Calculated properties

Zn3S2Se (R3m), ε_biax = +4.5% in the (0001) plane, all other strains zero by DSH -> calculated band gap 2.96 eV
Rh3NiGa2 (P-3m1) by HISS (remark: without LO-TO splitting) -> ω_max(Γ) 255 cm-1